First-principles data

When an isolated sheet of rhombohedral TiTe2 (No. 166) (4-layer stack) is calculated with r2SCAN+D3(BJ), the mean distance to the nearest neighbour is 2.764 Å, the height between the outermost atoms is 24.10 Å and the mean spacing of the layers is 6.888 Å.
When Na_Al (q = 0) in tetragonal Na2H4AlO4Cl (No. 129) (48-atom host supercell, chemical potentials taken from the elemental phases) is calculated with PET-OMat-S (machine-learned potential), the formation energy is 8.6 eV.
When Ca substituting for Sr (site 1 of 2) in LiSr3Ru2O9 (P-3) (1 in 9) is calculated with r2SCAN+SOC (remark: doubtful: it includes the strain energy of another functional's geometry), the substitution energy is 0.5 eV.
When the (010) face of orthorhombic VNiGe (No. 62) (d_slab = 7.2 Å) is calculated with HSE (remark: doubtful: it includes the strain energy of another functional's geometry), the surface energy is 1.5 J/m².
We ran r²SCAN on the (101) face of tetragonal CuSO4 (No. 112) (d_slab = 7.9 Å) and found that its ionization potential is 8.0 eV.
We ran DFT-LDA on monoclinic InSc2AlO6 (No. 8) (remark: doubtful: it includes the strain energy of another functional's geometry) and found that its energy of mixing from InSc3O6 and InAl3O6 in the Cm structure is 28.44 meV/atom.
We ran MACE-MPA-0 (machine-learned potential) on YFeGe2 (R-3m) (remark: not the ground state) and found that its elastic constant C44 is 62.58 GPa, its Poisson's ratio (Hill average) is 0.300, its longitudinal speed of sound in a polycrystal is 4.845 km/s, its transverse speed of sound in a polycrystal is 2.588 km/s and its elastic Debye temperature is 329.2 K.
When Ag_Ni in rhombohedral Ta2NiAl3 (No. 166) (substituted fraction x = 1/4) is calculated with AM05, the density of states within about 0.4 eV of the Fermi level is 0.491 states/eV per atom.